| Formula | Space group | Functional | Remark | Mean electron mass [electron masses] |
|---|---|---|---|---|
| ScAuS2 | R3m | AM05 | - | 0.44 |
| Na2TiF6 | P-62m | TASK | - | 3.23 |
| RbNaZrF6 | P312 | r2SCAN | doubtful | 3.44 |
| CrGaS3 | Cmc2_1 | optPBE-vdW | - | 1.03 |
| CuAgCl2 | P-4m2 | MGGAC | - | 0.30 |
| CuGaC4PN3 | R3m | GAM | doubtful | 2.03 |
| Zn3S2Te | I-4m2 | PBEsol | - | 0.13 |
| RbK2P | Fm-3m | r2SCAN+D3(BJ) | - | 0.21 |